{"formula": "Mn3Pt", "sg": "P63/mmc, hexagonal", "case": "(10-10) facet, thickness t = 8.9 Å", "xc": "DFT-LDA", "remark": "doubtful", "DOS at the Fermi level [states/eV per atom]": 0.863}
{"formula": "HfTiGe2", "sg": "P21/m", "xc": "LDA (VWN)", "DOS at the Fermi level [states/eV per atom]": 0.207}
{"formula": "MnCo2", "sg": "P-3m1, trigonal", "case": "(0001) facet, thickness t = 6.0 Å", "xc": "DFT-LDA", "remark": "doubtful", "DOS at the Fermi level [states/eV per atom]": 1.483}
{"formula": "B11 TiCu", "case": "(1 0 0) facet, thickness t = 7.7 Å", "xc": "GGA-PBE", "DOS at the Fermi level [states/eV per atom]": 0.966}
{"formula": "TaS2", "sg": "R-3m, rhombohedral", "case": "two-dimensional structure, 3 ML", "xc": "LDA (VWN)", "DOS at the Fermi level [states/eV per atom]": 0.507}
{"formula": "LaB5C", "sg": "P4mm, tetragonal", "xc": "GGA-PBE", "DOS at the Fermi level [states/eV per atom]": 0.208, "Voigt–Reuss–Hill shear modulus [GPa]": 131.5, "Hill-averaged Young's modulus [GPa]": 320.3, "C11 [GPa]": 455.1, "C12 [GPa]": 44.26, "C13 [GPa]": 44.02}
{"formula": "1T-TiSSe", "case": "two-dimensional structure, 5 ML", "xc": "r2SCAN+SOC", "DOS at the Fermi level [states/eV per atom]": 0.136}
{"formula": "AlBP2", "sg": "Cm, monoclinic", "case": "(0 1 0) facet, thickness t = 8.3 Å", "xc": "GGA-PBE", "DOS at the Fermi level [states/eV per atom]": 0.368}